First-principles data

Task: estimate the DFT-PBEsol result for wurtzite AlN with Gd on 33.3% of the cation sites ((0001) film at +2% biaxial strain, one quasi-random Al32Gd16N48 cell, uniform polarization reversal through the layered hexagonal structure) (remark: not checked against measurements).
Answer: switching barrier 244.0 meV per formula unit and energy of the reversed state relative to the start, with the dopants left in place 1.4 meV per formula unit

Q: What does DFT-PBEsol give for Pca2₁ Hf0.5Zr0.5O2 with 6.25% Ti on the cation sites ((111) film at -3% biaxial strain, one quasi-random Hf15Zr15Ti2O64 cell, lowest unconstrained path found for polarization reversal in 32 formula units) (remark: not checked against measurements; the path passes a structure below both polar states)?
A: The switching barrier is 15.3 meV per formula unit.